First-principles data

gas-phase conversion of GaH2(CH3) to GaH3 via protonolysis by H2 with release of CH4; ωB97X-D3(BJ); Ga-C distance (reacting bond in the first reactant) 1.96 Å; Ga-C Mayer bond order (reacting bond in the first reactant) 1.04; Hirshfeld charge on the Ga in the first reactant 0.43 e; H-H distance (reacting bond in the second reactant) 0.76 Å; H-H Mayer bond order (reacting bond in the second reactant) 1.00
transition state for conversion of Ga(C2H5)(CH3O)2 and CH3OH into Ga(CH3O)3 and C2H6 by homogeneous vapor-phase protonolysis, on the S = 0 spin surface; ωB97X-D3(BJ); Ga-C distance (breaking bond) 2.18 Å; Ga-C Mayer bond order (breaking bond) 0.59; H-O distance (breaking bond) 1.25 Å; H-O Mayer bond order (breaking bond) 0.41; Ga-O distance (forming bond) 1.95 Å; Ga-O Mayer bond order (forming bond) 0.60
transition state of the gas-phase ligand exchange Ga(C2H5)3 + SiH3N(CH3)2 → Ga(N(CH3)2)(C2H5)2 + SiH3CH2CH3, on the S = 0 spin surface; ωB97X-D3(BJ); Ga-C distance (breaking bond) 2.20 Å; Ga-C Mayer bond order (breaking bond) 0.48; Si-N distance (breaking bond) 1.94 Å; Si-N Mayer bond order (breaking bond) 0.62; Ga-N distance (forming bond) 2.00 Å; Ga-N Mayer bond order (forming bond) 0.58